Within r2SCAN+rVV10, CsSi2O3N (#74) is found to have a bulk elastic modulus of 78 GPa. Within DFT (r2SCAN), OsCr (#221) is found to have a bulk elastic modulus of 265 GPa. SnTi2Zr (#131) (spin-paired calculation) was studied in DFT (r2SCAN), where its bulk elastic modulus equals 115 GPa. WMoSi4N8 (P-6m2) was studied in r2SCAN+rVV10, where its bulk elastic modulus equals 133 GPa. Within DFT (r2SCAN), CoZrGe (#129) is found to have a bulk elastic modulus of 129 GPa. Within r2SCAN+rVV10, Ni2TlKCl6 (#225) is found to have a bulk elastic modulus of 49 GPa. VNbCN (#160) was studied in DFT (r2SCAN), where its bulk elastic modulus equals 300 GPa. VLaN2 (#123) was studied in DFT (PBE), where its bulk elastic modulus equals 166 GPa.